First-principles data

| crystal | symmetry | theory | remark | highest zone-center phonon frequency [cm⁻¹] |
|---|---|---|---|---|
| trigonal IrCdRbCl$_{6}$ | P312, trigonal | PBEsol | without LO-TO splitting | 328 |
| orthorhombic In$_{2}$TeS | Pmn2$_{1}$, orthorhombic | PBEsol | without LO-TO splitting | 284 |
| BaAgGa3 | I4mm | PBEsol | without LO-TO splitting | 173 |
| CaPtAl4 | Cmcm | PET-OMAD-S (machine-learned potential) | without LO-TO splitting | 376 |
| monoclinic AlAuS$_{2}$ | C2/c, monoclinic | PBEsol | without LO-TO splitting | 452 |
| Hf2Ru6C | Fm-3m | PET-OMat-S (machine-learned potential) | without LO-TO splitting | 573 |
| monoclinic Sc$_{6}$S$_{5}$ | C2/m, monoclinic | PBEsol | without LO-TO splitting | 379 |
| tetragonal Ga$_{2}$AuSc$_{3}$ | P4/mmm, tetragonal | SOGGA | without LO-TO splitting | 243 |
| orthorhombic NiZrB$_{4}$ | Cmmm, orthorhombic | PBEsol | without LO-TO splitting | 997 |
| orthorhombic silver aluminium telluride | Pmn2$_{1}$, orthorhombic | SevenNet-0 (machine-learned potential) | without LO-TO splitting | 323 |
| monoclinic HgCd$_{4}$O$_{5}$ | C2/m, monoclinic | PBEsol | without LO-TO splitting | 400 |
| TiV2Se6 | C2/m | rVV10 | without LO-TO splitting | 302 |